Simulation summary

According to HSE06, the (0001) surface of CoPt2Al4 in R-3m (13.5 Å film) has a calculated band gap of 0.00 eV.
According to HSE06, the (010) surface of ZrNb2C3 in Immm (4.5 Å film) has a calculated band gap of 0.00 eV.
According to HSE06+D3(BJ), a 2D slab of trigonal FeNiTe in No. 164 (1 layer thick) has a calculated band gap of 0.00 eV.
At the HSE06 level, tetragonal Pd₂CuIn in No. 139 shows a calculated band gap of 0.00 eV.
At the HSE06 level, tetragonal Sr₂NiPt₃Si₄ in No. 115 shows a calculated band gap of 0.00 eV.
At the HSE06 level, monoclinic ordered Pb₃SnTe₀.₅S₁.₅Se₂ in No. 8 shows a calculated band gap of 0.75 eV.
According to HISS, the (100) stannite-type CuZn₂InS₄ surface (13.6-Å-thick slab) has a calculated band gap of 2.81 eV.
At the rev-vdW-DF2 level, the (001) tetragonal LaPd₄Sn₂ surface in No. 136 (4.2-Å-thick slab) shows a calculated band gap of 0.00 eV.
According to HISS+SOC, the (101) tetragonal RuNi₂Ga₃ surface in No. 123 (8.4-Å-thick slab) has a calculated band gap of 0.00 eV.
At the PBEsol level, the (100) tetragonal RaSr₂F₆ surface in No. 139 (8.4-Å-thick slab) shows a calculated band gap of 5.47 eV.
At the HSE06 level, orthorhombic ordered In₀.₇₅Ga₀.₂₅Sb in No. 38 shows a calculated band gap of 0.32 eV.
According to HSE06, trigonal ZnGeTe in No. 156 has a calculated band gap of 0.00 eV.